{"formula": "GaAl3BP5", "sg": "R3m", "case": "+2% biaxial strain in the (0001) plane", "xc": "HSE06", "calculated smallest direct gap [eV]": 1.518}
{"formula": "tetragonal In1 Sb1 Ti1", "sg": "P4/nmm, No. 129", "xc": "PBEsol", "phonon-limited resistivity at 300 K [μΩ cm]": 40.3}
{"formula": "Cs2Fe4Se3S", "sg": "Amm2", "xc": "r2SCAN", "volume [Å³/atom]": 20.8}
{"formula": "rhombohedral C1 Ga1 W2", "sg": "R3m, No. 160", "case": "+2.4% biaxial strain in the (0001) plane, other dimensions held", "xc": "rSCAN", "density of states within about 0.2 eV of the Fermi level [states/eV per atom]": 0.589, "mean Fermi velocity [10⁵ m/s]": 5.034}
{"formula": "trigonal Al2 N1 Ti6", "sg": "P-3m1, No. 164", "xc": "PET-OMat-S (machine-learned potential)", "elastic constant C44 [GPa]": 70.70, "Poisson's ratio (Hill average)": 0.265, "longitudinal speed of sound in a polycrystal [km/s]": 7.133, "transverse speed of sound in a polycrystal [km/s]": 4.031, "elastic Debye temperature [K]": 539.2}
{"formula": "trigonal ordered In0.5Ga0.5Se", "sg": "P3m1, No. 156", "case": "at 1.5 GPa", "xc": "DD-PBE0", "calculated smallest direct gap [eV]": 1.196}
{"formula": "monoclinic Mg2 O3 Zn1", "sg": "Cc, No. 9", "case": "-1.2% biaxial strain in the (001) plane", "xc": "r2SCAN", "lowest optical phonon at the zone centre (negative if imaginary) [cm⁻¹]": 114.8, "mean electronic relative permittivity": 3.206, "long-wavelength refractive index (mean over directions)": 1.790}
{"formula": "tetragonal Ag2 Mn1 Pb1 Se4", "sg": "I-42m, No. 121", "xc": "PBEsol", "remark": "doubtful: it relaxed to a cell whose proportions differ from the given one's by over 8%", "density of states within about 0.2 eV of the Fermi level [states/eV per atom]": 0.395, "spin polarisation near the Fermi level [%]": 74.40, "largest spin moment on one atom [μB]": 3.191}
{"formula": "hexagonal krypton", "sg": "P63/mmc, No. 194", "case": "at 3 GPa", "xc": "rVV10", "remark": "without LO-TO splitting", "highest zone-center phonon frequency [cm-1]": 113}
{"formula": "InAl4P4As", "sg": "R3m", "xc": "AM05", "formation energy [eV/atom]": -0.43}
{"formula": "rhombohedral Ag3 Ir2", "sg": "R-3m, No. 166", "xc": "HSE12s", "volume [Å³/atom]": 15.7}
{"formula": "tetragonal Be1 C1 N2", "sg": "I-4m2, No. 119", "case": "+4.5% biaxial strain in the (001) plane", "xc": "PBEsol", "energy relative to the unstrained cell [meV/atom]": 18.82, "mean in-plane stress, positive in tension [GPa]": 7.012}
{"formula": "hexagonal C2 Ga1 V3", "sg": "P63/mmc, No. 194", "xc": "HSE06", "calculated band gap [eV]": 0.00}
{"formula": "tetragonal Cd1 Li1 Rb1 Te2", "sg": "I-4m2, No. 119", "xc": "PBEsol", "bulk modulus [GPa]": 20}
{"formula": "tetragonal tungsten digermanide", "sg": "I4/mmm, No. 139", "xc": "r2SCAN", "formation energy [eV/atom]": 0.13}
{"formula": "SrGaAlSe4", "sg": "P4/nbm", "xc": "r2SCAN+D3(BJ)", "hole mass (harmonic mean over directions) [m_e]": 0.726}
{"formula": "YIrAl4Si2", "sg": "P4/mmm", "xc": "HISS+SOC", "calculated band gap [eV]": 0.00}
{"formula": "cubic Ag1 F6 Fr2 Ga1", "sg": "Fm-3m, No. 225", "case": "+1.5% biaxial strain in the (111) plane", "xc": "mTASK", "calculated smallest direct gap [eV]": 5.060}
{"formula": "B1 zinc oxide", "observed": "ZnO (phase not stated): band gap 3.37 eV (direct, bulk, approximate)", "xc": "N12-SX", "calculated band gap [eV]": 2.73}
{"formula": "rhombohedral C2 Zr3", "sg": "R3m, No. 160", "xc": "v2-sregTM", "density of states within about 0.2 eV of the Fermi level [states/eV per atom]": 0.585}
{"formula": "rhombohedral ordered Sc0.5Al0.5N", "sg": "R3m, No. 160", "case": "at 16 GPa", "xc": "GLLB-SC", "remark": "doubtful", "mean electron effective mass [m_e]": 1.82}
{"formula": "cubic ordered Mg0.25Cd0.75O", "sg": "P-43m, No. 215", "xc": "HSE06", "calculated band gap [eV]": 1.82}
{"formula": "trigonal Al2 As1 B1 P2", "sg": "P3m1, No. 156", "xc": "PET-MAD-S 1.6+D3(BJ) (machine-learned potential)", "formation energy [eV/atom]": -0.39}
{"formula": "orthorhombic ordered In0.25Ga0.5Al0.25Sb0.5As0.5", "sg": "Amm2, No. 38", "xc": "PBEsol", "formation energy [eV/atom]": -0.16}
{"formula": "orthorhombic Cr1 Hf5", "sg": "Cmmm, No. 65", "xc": "r2SCAN", "formation energy [eV/atom]": 0.15}
{"formula": "rhombohedral tungsten ditelluride", "sg": "R3m, No. 160", "case": "-1.5% biaxial strain in the (0001) plane", "xc": "PBEsol on HSE06 bands+SOC", "electron mobility at 300 K (mean over directions) [cm²/(V s)]": 806.7, "electron mobility at 300 K (in the strained plane, on average) [cm²/(V s)]": 788.0, "electron mobility at 300 K (normal to the strained plane) [cm²/(V s)]": 844.1, "hole mobility at 300 K (mean over directions) [cm²/(V s)]": 419.1, "hole mobility at 300 K (in the strained plane, on average) [cm²/(V s)]": 626.8, "hole mobility at 300 K (normal to the strained plane) [cm²/(V s)]": 3.760}
{"formula": "monoclinic Cr1 N3 Sc2", "sg": "C2/m, No. 12", "xc": "LDA", "largest spin moment on one atom [μB]": 2.317}
{"formula": "rhombohedral Al4 Hg1 S1 Sb4", "sg": "R3m, No. 160", "xc": "WC", "calculated band gap [eV]": 0.42}
{"formula": "triclinic Ag1 Al1 Ge1 S1 Se3", "sg": "P1, No. 1", "xc": "r2SCAN+D3(BJ)", "mean electronic relative permittivity": 6.623, "long-wavelength refractive index (mean over directions)": 2.574}
{"formula": "OsGa3", "sg": "P42/mnm", "case": "-1.2% biaxial strain in the (001) plane", "xc": "LDA", "calculated band gap [eV]": 0.64}
{"formula": "orthorhombic ordered PbS0.25Se0.5Te0.25", "sg": "Cmmm, No. 65", "xc": "r2SCAN", "calculated band gap [eV]": 0.57}
{"formula": "tetragonal Al1 Ta8", "sg": "I4/mmm, No. 139", "case": "+0.5% biaxial strain in the (001) plane", "xc": "r2SCAN", "density of states within about 0.2 eV of the Fermi level [states/eV per atom]": 0.976, "energy relative to the unstrained cell [meV/atom]": 0.690, "mean in-plane stress, positive in tension [GPa]": 0.968}